Computed values

a regular Si-Si bond near the interface of SiO2 on Si0.75Ge0.25(001) strained to Si (1.5 Å into the Si0.75Ge0.25 from interface 1, total charge 0, reaction: Si-Si + HF → Si-F + H-Si) was studied in HISS (remark: one path at one site in one model; not checked against measurements), where its formation energy of the initial state from the neutral site and gas-phase HF equals 1.63 eV and its relative energy of the final state (zero: separated neutral site and HF gas molecule) equals -0.16 eV.